Within PBEsol, perovskite CaTiO₃ with 1 Ca replaced by Nd and 1 Ti by Al in a supercell of 8 formula units (P1, one SQS, σij = 0, pseudocubic frame with a ≤ b ≤ c) (remark: the same calculation in PBEsol on the r2SCAN+rVV10 structure missed its lab check) is found to have an optical permittivity along a of 5.91, an optical permittivity along b of 5.95 and an optical permittivity along c of 5.86.
Within LDA, a perovskite BaTiO₃ supercell of 8 formula units with 1 Ti replaced by Sc and 1 H added interstitially (most stable configuration found, fully relaxed, P1 symmetry, pseudocubic a ≤ b ≤ c) (remark: the same calculation in PBEsol on the r2SCAN+rVV10 structure missed its lab check) is found to have an optical permittivity along a of 5.97, an optical permittivity along b of 5.75 and an optical permittivity along c of 5.69.
Within LDA, GdScO₃ in its perovskite form (-2% biaxial strain in the (110) film plane, Pnma symmetry, axes of the pseudocubic cell with a ≤ b) (remark: the same calculation in PBEsol on the r2SCAN+rVV10 structure missed its lab check) is found to have an optical permittivity along a of 4.97, an optical permittivity along b of 4.97 and an optical permittivity along c of 4.68.
a CaTiO₃/CaZrO₃ superlattice (perovskite structure, (111) orientation) (space group P21/c, 3 then 1 cation planes repeated, stress-free, pseudocubic axes c ≥ b ≥ a) was studied in PBEsol on r2SCAN+rVV10 geometries (remark: this method missed its lab check), where its optical permittivity along a equals 5.80, its optical permittivity along b equals 5.82 and its optical permittivity along c equals 5.82.
Within PBEsol, rock-salt MgO with 2 Zn for Mg in 16 formula units (one quasi-random cell, stress-free, space group Fmmm, pseudocubic axes a ≤ b ≤ c) (remark: the same calculation in PBEsol on the r2SCAN+rVV10 structure missed its lab check) is found to have an optical permittivity along a of 3.38, an optical permittivity along b of 3.38 and an optical permittivity along c of 3.38.
Within LDA, perovskite BaTiO₃ with 3 Ba replaced by Nd and 3 Ti by Al in a supercell of 8 formula units (P1, one SQS, σij = 0, pseudocubic frame with a ≤ b ≤ c) (remark: the same calculation in PBEsol on the r2SCAN+rVV10 structure missed its lab check) is found to have an optical permittivity along a of 5.66, an optical permittivity along b of 5.75 and an optical permittivity along c of 5.77.
perovskite CaTiO3 with 1 La for Ca and 1 Li for Ca in 8 formula units (lowest arrangement found, stress-free, space group Pm, pseudocubic axes a ≤ b ≤ c) was studied in LDA (remark: the same calculation in PBEsol on the r2SCAN+rVV10 structure missed its lab check), where its optical permittivity along a equals 6.24, its optical permittivity along b equals 6.26 and its optical permittivity along c equals 6.06.
Within LDA, perovskite SrTiO3 with 4 Ba for Sr in 8 formula units (one quasi-random cell, (111) film at -2% biaxial strain, space group C2/c, pseudocubic axes a ≤ b ≤ c) (remark: the same calculation in PBEsol on the r2SCAN+rVV10 structure missed its lab check; for one orientation of the dopants; its symmetry isn't settled) is found to have an optical permittivity along a of 6.52, an optical permittivity along b of 6.52 and an optical permittivity along c of 6.48.